Calculated properties

* SrPdAuAs2 [P4/nmm], (100) surface, 8.9 Å film: HSE density of states N(E) averaged over approximately EF ± 0.2 eV 0.295 states/eV per atom
* Fe3RhPd2 [Cmmm], (100) surface, 7.5 Å film: r²SCAN density of states N(E) averaged over approximately EF ± 0.2 eV 0.765 states/eV per atom, spin polarization ratio near the Fermi energy -71.58 %, max. atomic spin moment ms 3.344 μB
* tetragonal Ca-La-Y compound Ca2LaY [No. 99]: HSE density of states N(E) averaged over approximately EF ± 0.2 eV 1.240 states/eV per atom, average Fermi velocity 1.872 10⁵ m/s
* rhombohedral NiSeS [No. 166], isolated sheet, 1-layer slab: r2SCAN+D3(BJ) density of states N(E) averaged over approximately EF ± 0.2 eV 0.416 states/eV per atom